First-principles data

trigonal BeZnSe$_2$ [P3m1]; r2SCAN meta-GGA; modulus of the beryllium nuclear quadrupole coupling e²Qq/h: 0.070 MHz; highest zero-field quadrupole resonance frequency of the Be nuclei: 0.035 MHz
NiAuIn [Imma]; r2SCAN meta-GGA; modulus of elasticity in shear: 49.3 GPa; Young's modulus E: 129 GPa; Poisson ratio (ν): 0.31; crystal density: 11.2 g/cm3; B: 111 GPa; Ranganathan–Ostoja-Starzewski anisotropy index: 0.92
orthorhombic AgLi$_2$Br$_2$Cl [Cmc2$_1$]; r²SCAN+rVV10; m$_h$* along c: 4.1 mₑ; m*$_h$,b: 5.9 mₑ; hole effective mass along a: 8.0 mₑ
Ir2MnAl [P4/mmm]; r2SCAN meta-GGA; ΔH$_f$: -0.75 eV atom⁻¹